Simulation summary

[DFT (PBEsol)] RbInS2 (R-3m), on the lattice of RbRhS2: calculated energy gap = 2.40 eV
[PBEsol+D3] Sr4SeTe3 (Cmmm), +2.4% uniaxial strain along [100], other dimensions held: calculated energy gap = 1.68 eV
[HSE06 hybrid DFT] NiNb2Se6 (C2/m) (remark: doubtful: it includes the strain energy of another functional's geometry): formation energy from the elements = -0.81 eV/atom
[CHGNet 0.3.0 (machine-learned potential)] MgReF6 (R-3), at 10 GPa: cell volume per atom = 11.3 Å³/atom
[r2SCAN meta-GGA] RaPb2P2 (P-3m1): ρ = 7.191 g/cm3, average nearest-neighbor distance ⟨d_NN⟩ = 2.877 Å, length of lattice vector a = 5.173 Å, unit cell dimension c = 6.998 Å, average of the 4 shortest interatomic distances from the Pb site = 2.959 Å
[HSE03] RuFeCoGa (P-42m): net spin moment = 1.27 μB per atom
[r2SCAN meta-GGA] CuPtNi2Al2 (Amm2), under uniaxial strain of +0.8% in the [001] direction: maximum distance from Cu to its first-shell neighbors = 2.666 Å, mean ε_trans = -0.302 %
[M05-2X] Cd3Zn3Se5Te (P3m1), +0.8% (0001) biaxial strain: calculated smallest direct gap = 3.786 eV